Formula  Space group  System  Theory  Remark  Lowest principal value of the migration dipole tensor, P_saddle − ⟨P_ground⟩ with the ground state averaged over its orientations (positive when it dilates the lattice) [eV]  Middle principal value of the elastic dipole difference between the transition state and the orientational average of the ground state, positive for expansion [eV]  Highest principal value of the activation elastic dipole tensor (saddle point minus orientation-averaged ground state, positive for expansion) [eV]
rutile germanium(IV) oxide  P42/mnm  interstitial Zn diffusion, path: the lowest for long-range travel along one line, charge +2  r²SCAN  not checked against measurements  0.2  0.2  0.7